{"formula": "orthorhombic Mg3B2N4", "sg": "No. 68", "xc": "r²SCAN", "volume [A^3/atom]": 14.4}
{"formula": "Ti4Si", "sg": "C2/m", "xc": "r²SCAN", "heat of formation [eV atom⁻¹]": -0.40}
{"formula": "orthorhombic Au3GaO4", "sg": "No. 65", "xc": "HSE", "calculated energy band gap [eV]": 0.75}
{"formula": "tetragonal Fe2SiO5", "sg": "No. 141", "xc": "r²SCAN", "largest altermagnetic splitting between spin-up and spin-down bands [eV]": 0.53, "mean altermagnetic band splitting [eV]": 0.098, "energy by which the lowest altermagnetic ordering is favored over its best non-AM competitor [meV per magnetic atom]": 10.6}